With r2SCAN+rVV10, we obtain for L12 CuAu3(110) deposited on tetragonal MnIr(110) a work of separation W_sep of 3.68 J/m², a shortest nearest-neighbor distance across the interface of 2.54 angstrom and a contact potential difference Φ(film) − Φ(substrate) of -0.112 eV.
Calculations on the rock-salt KI(100)/cubic GaAs(100) interface, fit 2 with r2SCAN+rVV10 with HSE06 band edges yield a valence band offset ΔEv (positive if lower in the substrate) of -2.02 eV and a conduction band offset ΔEc (positive if lower in the substrate) of 1.39 eV.
Calculations on hexagonal NbN(10-10) deposited on rhombohedral In6WO12(11-20) with r2SCAN+rVV10 yield a shortest nearest-neighbor distance across the interface of 1.91 angstrom and an interfacial dipole energy of 1.66 eV.
With r2SCAN+rVV10, we obtain for orthorhombic perovskite NaMgF3(001) deposited on orthorhombic Ca2Ga2O5(010) a work of separation W_sep of 1.68 J/m², a shortest nearest-neighbor distance across the interface of 1.94 angstrom and an interfacial dipole energy of -0.527 eV.
With r2SCAN+rVV10 with HSE06 band edges, we obtain for Fd-3m TiW(110) [bcc (110)] on I4/mmm La2O2Te(103) (remark: this method failed a lab check: a barrier's change between two metals on one substrate) an n-type barrier height of 0.799 eV and a p-type barrier height of 1.82 eV.
With DFT (r2SCAN), we obtain for Ag4Cd3Sn (space group #51) a V/N of 19 A^3/atom.
Calculations on the half-Heusler TaRuSb(110)/cubic KMnF3(110) interface, fit 2 with r2SCAN+rVV10 with HSE06 band edges yield a valence band offset ΔEv (positive if lower in the substrate) of 2.55 eV and a conduction band offset ΔEc (positive if lower in the substrate) of -1.28 eV.
Calculations on L12 Ni3Si(110) deposited on cubic KZnF3(110) with r2SCAN+rVV10 (remark: this method failed a lab check: work of separation) yield a work of separation W_sep of 1.08 J/m².
With r2SCAN+rVV10, we obtain for cubic YZn(100) deposited on cubic BaTe(100) (remark: this method failed a lab check: work of separation) a work of separation W_sep of 0.922 J/m².
Calculations on an InOBr/Mo0.5W0.5Se2 heterobilayer with r2SCAN+rVV10 yield a binding energy per unit area of 12.6 meV/Å^2, an interface spacing of 3.50 angstrom and an interface dipole potential step of -0.00465 eV.
Calculations on R-3m Bi(01-12) on P2/c NiWO4(010) with r2SCAN+rVV10 (remark: this method failed a lab check: work of separation) yield a work of separation W_sep of 0.569 J/m².
With r2SCAN+rVV10 with HSE06 band edges, we obtain for a WSi2N4/HfNI heterobilayer (remark: this method failed a lab check: barrier for holes) a valence band offset ΔEv (positive if lower in the top layer) of 0.497 eV.